formula  symmetry  case  functional  remark  formation energy [eV]
K₂NbSnO₆  No. 225  neutral V_Nb, 40-atom cell, from the pure elements  r²SCAN+rVV10  -  21.23
TiNbGaC  No. 187  neutral V_Ga (next to 6 Ga and 6 Ti), 32-atom cell, from the pure elements  SevenNet-l3i5 (machine-learned potential)  -  2.27
Fe4Pt4Ni5  P-1  neutral Ni-on-Fe antisite, 26-atom cell, from the pure elements  MACE-MPA-0 (machine-learned potential)  -  0.21
Si₂CGe  No. 8  neutral Ge_Si (site 8 of 8), 48-atom cell, from the pure elements  DFT-PBEsol  doubtful: the cell isn't fully relaxed  0.48
Cd2Zn5S5Se2  R3m  neutral O interstitial, 42-atom cell, from the pure elements  DFT-PBEsol  -  0.27
BaZnCl₄  No. 60  neutral V_Ba, 24-atom cell, from the pure elements  DFT-HSE06  doubtful: it includes the strain energy of another functional's geometry  11.58
CaCu₂Bi₂O₄Se₂  No. 139  neutral V_Se, 33-atom cell, from the pure elements  PET-OMat-S (machine-learned potential)  doubtful: it includes the strain energy of another functional's geometry  1.15
Zr₂ZnGa₃  No. 166  neutral V_Zr, 24-atom cell, from the pure elements  BEEF-vdW  doubtful: it includes the strain energy of another functional's geometry  2.17